Simulation summary

Calculations on RhCp(CO)2 adsorbed on Rh(111) precovered with 5.7 NH per nm² (1.57 nm² cell) with optB88-vdW//rev-vdW-DF2 (remark: the same calculation in rev-vdW-DF2 missed its lab check on clean surfaces; it may split as it lands) yield a change in adsorption energy from the clean surface (positive if weaker) of 0.69 eV. Calculations on SiH4 adsorbed on Mo(110) with an O precoverage of 10.7 nm⁻² (1.12 nm² of surface per periodic cell) with rev-vdW-DF2 (remark: this method missed its lab check on clean surfaces; an adsorbed state may be short-lived; it may split as it lands; the layer has a lower arrangement that the search missed; it binds differently on the clean surface) yield a change in adsorption energy from the clean surface (positive if weaker) of 1.76 eV. With r²SCAN+rVV10//rev-vdW-DF2, we obtain for H adatom on Ru(0001) precovered with 7.5 CO per nm² (1.59 nm² of surface per periodic cell) (remark: the same calculation in rev-vdW-DF2 missed its lab check on clean surfaces; the clean surface's cell may differ in width) a change in adsorption energy from the clean surface (positive if weaker) of 0.13 eV. With r²SCAN+rVV10//rev-vdW-DF2, we obtain for AlH3(N(CH3)3) adsorbed on Al-terminated θ-CuAl2(001) precovered with 2.2 acac per nm² (1.83 nm² cell, acac: acetylacetonate) (remark: the same calculation in rev-vdW-DF2 missed its lab check on clean surfaces; the surface itself rearranges; the layer rearranges into a higher form than its reference, and a lower one may exist; the layer has a lower arrangement that the search missed; the clean surface's cell may differ in width) a change in adsorption energy from the clean surface (positive if weaker) of 0.42 eV. Calculations on Ir(acac)3 on Ir(111) precovered with 15.5 × 10¹⁴ Si atoms/cm² (1.61 nm² cell, acac: acetylacetonate) with rev-vdW-DF2 (remark: this method missed its lab check on clean surfaces; it binds differently on the clean surface) yield a change in adsorption energy from the clean surface (positive if weaker) of 1.52 eV.